monoclinic TaVNb₂O₁₀ (Pm) by optB86b-vdW+U (remark: doubtful: it includes the strain energy of another functional's geometry) → energy of mixing from TaNbO5 and VNbO5 in the Pmc21 structure 3.308 meV/atom